Computed values

r²SCAN+SOC predicts that Ni2Ge (P63/mmc) has a density of electronic states g(E) within roughly 0.4 eV on either side of the Fermi level of 0.557 states/eV per atom.

DFT-r2SCAN gives As1 O4 Sc1 (Cmcm) a mass density of 3.966 g/cc, a ⟨d<sub>NN</sub>⟩ of 1.750 Å, a unit-cell parameter a of 5.552 Å, a b-axis lattice constant of 8.274 Å, a c lattice constant of 6.704 Å and a mean nearest-neighbour (NN) distance of arsenic for a coordination number of 4 of 1.697 Å.

DFT-HSE06 gives S substituting for N (3-fold site) in a sheet of W2N3 (1 in 21) (remark: doubtful: the cell isn't fully relaxed) a density of electronic states g(E) within roughly 0.4 eV on either side of the Fermi level of 0.202 states/eV per atom.

HSE06+D3(BJ) predicts that a neutral Sb vacancy (site 3 of 6) in Sb6 Se2 Te7 (Cm) (45-atom cell) has a calculated maximum gap around the Fermi energy of 0.498 eV and a calculated E<sub>gap</sub> (HOMO-LUMO) of 0.000 eV.

r²SCAN+D4 gives a (0 1 0) slab of Al2 Ga1 Sb3 (Cc) (19.5 Å film) a CBM depth below vacuum of 4.08 eV.

DFT-PBEsol gives Ir1 Li4 O4 (I4/m) (remark: not the ground state; doubtful) a m<sub>e</sub>* of 3.54 m₀.

TASK gives As2 Na5 Rb1 (Immm) a m<sub>e</sub>* of 0.24 m₀.

DFT-r2SCAN gives a Ce-on-vanadium substitution in Ca1 O5 V2 (Pmmn) (1 in 8) a total spin moment m<sub>s</sub> of the cell of 1 μ_B and a highest spin moment of any atom of 0.704 μ_B.

DFT-HSE06 predicts that Ag2 Au4 Li3 (C2/m) has a density of electronic states g(E) within roughly 0.4 eV on either side of the Fermi level of 0.219 states/eV per atom.

DSH gives Mg substituting for Ba in Ba2LaTaO6 (R-3) (12.5% Mg) a calculated maximum gap around the Fermi energy of 6.313 eV and a calculated E<sub>gap</sub> (HOMO-LUMO) of 6.313 eV.

DFT-r2SCAN gives a (1 0 1) slab of scheelite CaWO<sub>4</sub> (9.5 Å film) an IP of 6.36 eV.

HSE06+BSE predicts that a (1 0 0) slab of As1 Ga2 Sb1 (P2<sub>1</sub>) (3.8 Å film) has a binding energy E<sub>b</sub> of the lowest-energy direct exciton of 0.384 eV and an E<sub>opt</sub> (first bright exciton) of 0.906 eV.

DFT-r2SCAN predicts that neutral antisite Ta on the Rh sublattice (next to 12 Rh) in Rh7 Ta1 (Fm-3m) (32-atom cell, Rh-rich) has a ΔE<sub>f</sub> of -0.01 eV.

optB88-vdW gives C2 Ge5 Si6 Sn1 (P1) a density of electronic states g(E) within roughly 0.4 eV on either side of the Fermi level of 0.098 states/eV per atom.

DFT-r2SCAN predicts that the (11-20) surface of SrMgZn2 (R-3m) (4.6 Å film) (remark: doubtful: it includes the strain energy of another functional's geometry) has an E<sub>surf</sub> of 0.74 J/m^2.

rev-vdW-DF2 gives a (0001) slab of Au2 Sn3 (P6<sub>3</sub>/mmc) (6.6 Å film) a vacuum work function of 4.23 eV.